{"formula": "Si2H6* dissociation into SiH3SiH2* and H* on the Si-terminated (112) surface of tetragonal MoSi2 with 6.5 preadsorbed Br atoms per nm²", "case": "1.24 nm² cell", "xc": "rev-vdW-DF2", "remark": "not checked against measurements; the surface itself rearranges; the layer rearranges into a higher form than its reference, and a lower one may exist; the layer has a lower arrangement that the search missed", "energy of reaction with all species adsorbed separately [eV]": -0.05}
{"formula": "Si(110):H (1 H per top Si)", "case": "etch step (*Si)SiF3 → *SiF + SiF2(g) (SiF2 leaving; once the site has reacted with 2 HF), 1.25 nm² cell", "xc": "r2SCAN+rVV10", "remark": "this method missed its lab check on desorption; may include the relief of strain in an etched pit", "energy of reaction to form the isolated products [eV]": 1.09, "desorption energy E_des of the volatile product [eV]": 0.31}
{"formula": "decomposition of the AlH adsorbate to Al and H adatoms on nickel (111)", "xc": "RPBE//rev-vdW-DF2", "remark": "this method puts whole depositions too far uphill", "energy of reaction with all species adsorbed separately [eV]": 0.05}
{"formula": "H-terminated 4H-SiC(000-1) with bilayer steps", "case": "reaction H(g) + H* → H2(g) (abstraction by a radical) at a surface Si atom at a step's edge, 2.62 nm² cell", "xc": "HSE06-D3(BJ)//r2SCAN+rVV10", "remark": "not checked against measurements", "reaction energy ΔE, separated reactants → adsorbed products (before desorption) [eV]": -0.70, "desorption energy E_des (gaseous product) [eV]": 0.09}
{"formula": "reaction Al(N(CH3)2)2(acac)* → Al(N(CH3)2)2* + acac* on Al-terminated Ni2Al3(10-11)", "case": "acac: acetylacetonate", "xc": "optB88-vdW//rev-vdW-DF2", "remark": "this method puts whole depositions too far uphill", "energy of reaction with all species adsorbed separately [eV]": 0.16}
{"formula": "*CHNH2 → *NH2 + *CH on the Si-terminated (110) facet of Mo5Si3", "xc": "optB88-vdW//rev-vdW-DF2", "remark": "not checked against measurements", "energy of reaction with all species adsorbed separately [eV]": -1.10}
{"formula": "the reaction CCF2* → CCF* + F* on Ir(100)", "xc": "RPBE//rev-vdW-DF2", "remark": "not checked against measurements", "energy of reaction with all species adsorbed separately [eV]": -0.15}
{"formula": "Co(CH2CHCH2)(CO)* dissociation into Co(CH2CHCH2)* and CO* on the Co/Si-terminated CoSi2(110) surface", "xc": "rev-vdW-DF2", "remark": "this method puts whole depositions too far uphill", "energy of reaction with all species adsorbed separately [eV]": -1.06}
{"formula": "formation of CH3* and H* from CH4* on the Al/Co-terminated CoAl(110) slab with Al(CH3) preadsorbed at a surface density of 6.6 nm⁻²", "case": "0.91 nm² cell", "xc": "rev-vdW-DF2", "remark": "not checked against measurements; the layer rearranges into a higher form than its reference, and a lower one may exist", "energy of reaction with all species adsorbed separately [eV]": 0.76}
{"formula": "GaAs(110) surface without adsorbates", "case": "reaction Ga(CH3)3(g) → Ga(CH3)2* + CH3* (dissociative adsorption; Ga(CH3)2 goes to the As atom and CH3 to the Al atom) at two bonded surface atoms (bare Al and bare As), 1.35 nm² cell", "xc": "rev-vdW-DF2//r2SCAN+rVV10", "remark": "not checked against measurements", "product energy referenced to the separated reactants [eV]": -1.45}
{"formula": "elementary step Mo((CH3)3CN)2(NH3)* → Mo((CH3)3CN)2* + NH3* on the Mo/N-terminated β-Mo2N(001) surface", "xc": "rev-vdW-DF2", "remark": "this method puts whole depositions too far uphill; the program warned about an electronic state", "energy of reaction with all species adsorbed separately [eV]": -0.76}
{"formula": "decomposition CH3OH* → CH3* + OH* at 1.9 (EtCp) nm⁻² precoverage on Rh(111)", "case": "1.57 nm² cell", "xc": "r2SCAN+rVV10//rev-vdW-DF2", "remark": "not checked against measurements; the slab's lower magnetic state isn't used", "energy of reaction with all species adsorbed separately [eV]": -0.33}